Calculated properties

- Ta₂Fe₄GaAl [P4/mmm]: r2SCAN compression modulus 241 GPa
- InPS [P2₁3]: r2SCAN compression modulus 70 GPa
- Re6OsPt [P-6m2]: r2SCAN compression modulus 381 GPa
- Ru₂ZrSb [I4/mmm]: r2SCAN compression modulus 204 GPa
- LiSe [P63/mmc]: r²SCAN+D4 compression modulus 40 GPa
- AuIn₄Te₂ [P-3m1]: r²SCAN+rVV10 compression modulus 29 GPa
- ErTaRu₂ [Fm-3m]: r2SCAN compression modulus 199 GPa
- Cu₃GeO₄ [C2/m]: r²SCAN+U compression modulus 133 GPa
- SrCoN [Cmcm]: r2SCAN compression modulus 66 GPa
- Nb₂B₂C [P-6m2]: r2SCAN compression modulus 301 GPa
- Cd₂PCl [I-42d]: r2SCAN compression modulus 38 GPa
- CuAsS2 [Pnma]: r2SCAN compression modulus 36 GPa